With optB88-vdW//rev-vdW-DF2, we obtain for the reaction SiHF2* → SiF2* + H* on Ni-terminated δ-Ni2Si(100) (axes b < a < c) (remark: the same calculation in rev-vdW-DF2 missed its lab check; the top lies below the separated reactants or products) a forward activation barrier from the adsorbed reactant of 0.31 eV.